## TiVI₆ (P3̄1m, trigonal), +1% strain applied along the [0001] axis
PBE+D3(BJ) results
magnetic moment: 0.3 μB/atom